Calculated properties

Nb3HfO8 (Immm) was studied in r²SCAN, where its maximum first-shell bond length around oxygen equals 2.139 Å.
SnSiO4 (Pmn21) was studied in GGA-PBE, where its maximum first-shell bond length around oxygen equals 2.114 Å.
Within GGA-PBEsol, MgCu2O3 (Pmmn) is found to have a maximum first-shell bond length around oxygen of 2.158 Å.
Ti2BaO5 (C2/m) (under biaxial strain of +3% in the (001) plane) was studied in GGA-PBE, where its maximum first-shell bond length around oxygen equals 2.178 Å and its lattice strain Δd/d_0 of the (001) planes equals -3.709 %.
Within GGA-PBE, Ti2ZrPb3O9 (Pm) (under biaxial strain of -0.8% in the (010) plane) is found to have a maximum first-shell bond length around oxygen of 2.112 Å and a lattice strain Δd/d_0 of the (010) planes of 0.610 %.
WSnO5 (Pmn21) (under biaxial strain of -2% in the (001) plane) was studied in GGA-PBE, where its maximum first-shell bond length around oxygen equals 2.136 Å and its lattice strain Δd/d_0 of the (001) planes equals 2.373 %.
Hf2ScLaO7 (C2) (+1.6% [010] uniaxial strain) was studied in GGA-PBEsol, where its maximum first-shell bond length around oxygen equals 2.274 Å and its mean ε_trans equals -0.313 %.
Within GGA-PBEsol, WPO5 (Pnma) (+2% [010] uniaxial strain) is found to have a maximum first-shell bond length around oxygen of 1.863 Å and a mean ε_trans of -0.682 %.
NbTi3O8 (P2/m) (-1% biaxial strain in the (010) plane) was studied in r²SCAN, where its maximum first-shell bond length around oxygen equals 2.024 Å and its lattice strain Δd/d_0 of the (010) planes equals 0.759 %.
AlInCdO4 (Imma) (under biaxial strain of +1.5% in the (001) plane) was studied in GGA-PBE, where its maximum first-shell bond length around oxygen equals 2.235 Å and its lattice strain Δd/d_0 of the (001) planes equals -1.768 %.
Within GGA-PBE, Th2S3-type Ti2O3 (Pnma) is found to have a maximum first-shell bond length around oxygen of 2.182 Å.
AlLaO3 (Imma) was studied in r²SCAN, where its maximum first-shell bond length around oxygen equals 1.901 Å.
Zr2LaKO6 (Pmma) (under biaxial strain of +0.75% in the (001) plane) was studied in GGA-PBE, where its maximum first-shell bond length around oxygen equals 2.386 Å and its lattice strain Δd/d_0 of the (001) planes equals -0.513 %.
Within GGA-PBE, ordered In0.5Ga1.5O3 (Cm) (-3% [100] uniaxial strain) is found to have a maximum first-shell bond length around oxygen of 2.225 Å and a mean ε_trans of 0.885 %.
Within GGA-PBEsol, ordered Hf0.5Ti0.5O2 (P21/c) (-1% [100] uniaxial strain) is found to have a maximum first-shell bond length around oxygen of 2.090 Å and a mean ε_trans of 0.339 %.
GaCuO2 (Cmc21) was studied in rev-vdW-DF2, where its maximum first-shell bond length around oxygen equals 2.169 Å.
Within GGA-PBE, NbVO4 (Pmmm) (under biaxial strain of +1.5% in the (001) plane) is found to have a maximum first-shell bond length around oxygen of 2.064 Å and a lattice strain Δd/d_0 of the (001) planes of -0.717 %.
Within GGA-PBEsol, brookite (TiO2) (under biaxial strain of +1.6% in the (010) plane) is found to have a maximum first-shell bond length around oxygen of 2.068 Å and a lattice strain Δd/d_0 of the (010) planes of -1.799 %.
Within GGA-PBE, Ta2O5 (Pmm2) (-1% [100] uniaxial strain) is found to have a maximum first-shell bond length around oxygen of 2.177 Å and a mean ε_trans of 0.091 %.
Pb3HfTi2O9 (Cmmm) (at 2 GPa) was studied in r²SCAN, where its maximum first-shell bond length around oxygen equals 2.066 Å and its volume strain ε_V equals -1.091 %.
Within GGA-PBEsol, ZnSiO3 (Ibam) (+1% [010] uniaxial strain) is found to have a maximum first-shell bond length around oxygen of 1.633 Å and a mean ε_trans of -0.415 %.
monoclinic NbLaO4 (under biaxial strain of +1.5% in the (001) plane) was studied in GGA-PBEsol, where its maximum first-shell bond length around oxygen equals 1.909 Å and its lattice strain Δd/d_0 of the (001) planes equals -1.349 %.
Within GGA-PBE, NbScO4 (Cmmm) (+1.5% [010] uniaxial strain) is found to have a maximum first-shell bond length around oxygen of 2.211 Å and a mean ε_trans of -0.172 %.
SnZnO3 (C2/m) (+1.2% [010] uniaxial strain) was studied in GGA-PBEsol, where its maximum first-shell bond length around oxygen equals 2.209 Å and its mean ε_trans equals -0.384 %.